- α-Ta₂C: GGA-PBEsol D(E) averaged from about 0.4 eV below to about 0.4 eV above EF 0.290 states/eV per atom, free-carrier plasma energy averaged over all directions 3.588 eV, Drude ħω_p (ab-plane component) 3.457 eV, Drude plasma frequency for light polarized along c 3.838 eV, direction-averaged ρλ 22.69 10⁻¹⁶ Ω m², bulk resistivity × MFP, basal plane 24.40 10⁻¹⁶ Ω m²
- NbSiAs (P4/nmm, no. 129), 2 GPa: GGA-PBEsol volume strain εV -1.168 %
- RbN₂ (I4/mmm, no. 139), in the RbO₂ lattice: GGA-PBEsol D(E) averaged from about 0.2 eV below to about 0.2 eV above EF 0.569 states/eV per atom, avg. Fermi velocity vF 3.784 10⁵ m/s, elastic constant C11 43.95 GPa, elastic constant C12 57.38 GPa, elastic constant C13 2.97 GPa, elastic constant C33 116.4 GPa
- W₂N (I4₁/amd, no. 141), in the Ti₂N lattice: revPBE D(E) averaged from about 0.2 eV below to about 0.2 eV above EF 0.718 states/eV per atom
- SnGeSSe (R3m, no. 160), +3% (0001) biaxial strain: GGA-PBEsol (remark: doubtful: the gap is so narrow that the bands may be crossed or inverted) computed minimum direct band gap 0.102 eV
- cristobalite-type BAsO4 (I-4), at 3 GPa: MS2 computed electronic band gap 5.06 eV
- W₂TaTi (P4/mmm, no. 123): r²SCAN V/N 16.4 Å3/atom
- B2 AgSc (Pm-3m, no. 221), +3% axial strain in the [001] direction: PET-OMAD-S (machine-learned potential) strain energy per atom 2.287 meV per atom, tension-positive uniaxial stress 1.249 GPa